Computed values

DFT-PBEsol run on SrRu2O6 in P-31m, no. 162 finished: energy of formation = -1.55 eV per atom
MS-B86bl run on TiIr in Cmcm, no. 63 (remark: doubtful: it includes the strain energy of another functional's geometry) finished: energy relative to the Cmmm structure = 6.27 meV/atom
DFT-r2SCAN run on La3Y3Bi3Te2Se in Cm, at 1 GPa finished: lattice constant a = 7.762 Å, lattice constant b = 13.40 Å, lattice constant c = 7.710 Å, density = 7.229 g/cm³, mean distance to the nearest neighbour = 3.072 Å, shortest distance from Te to its first shell of neighbours = 3.117 Å
DFT-r2SCAN run on rock-salt GaN in Fm-3m finished: calculated band gap = 1.10 eV [observed: GaN (2H, P63mc): band gap = 3.39 eV (300 K)]
PET-MAD-S 1.6 (machine-learned potential) run on Mg2Pd3Sb in P-3m1, no. 164, -1.2% biaxial strain in the (0001) plane finished: lowest optical phonon at the zone centre (negative if imaginary) = 79.61 cm⁻¹
DFT-HSE06 run on δ-Al3Ni2 in P-3m1, -1% uniaxial strain along [11-20] finished: lowest optical phonon at the zone centre (negative if imaginary) = 204.8 cm⁻¹
DFT-PBEsol run on CsAgC2 in P4/mmm, no. 123 finished: mean electron mass = 0.47 electron masses
PET-MAD-S 1.6+D3(BJ) (machine-learned potential) run on H in P63/mmc, no. 194, at 1 GPa (remark: without LO-TO splitting) finished: top optical phonon = 4444 cm⁻¹